Computed values

Q: What does HSE06 give for a Hf atom (bonded to 5 O at 1.95 to 2.10 Å; 6.1 Å into the amorphous HfO2 from the interface) in a stack of a-HfO2-coated a-SiO2 (model structure 2) (remark: one small model of the interface)?
A: The q_IAO(Hf) in the ground state is 1.53 e.